When an atomically thin sheet of VSnS3Se (space group P21/m) (1-layer-thick film) is calculated with PBE+D3(BJ) (remark: doubtful), the WF is 5.6 eV. When Fe substituting for Co in CoNi2S4 (space group Fddd) (1 in 4) is calculated with PET-OMat-S (machine-learned potential), the substitution energy E_sub is 0.0 eV. When a substitutional Cu impurity at the Zn site (Cu_Zn) in Mg3Zn2CdO6 (space group P31m) (1 in every 6 substituted) is calculated with PBEsol, the substitution energy E_sub is 2.7 eV. We ran PBE+D3(BJ) on an atomically thin sheet of BiSbTe3 (space group P21/m) (1-layer-thick film) and found that its cleavage energy is 0.5 J m⁻².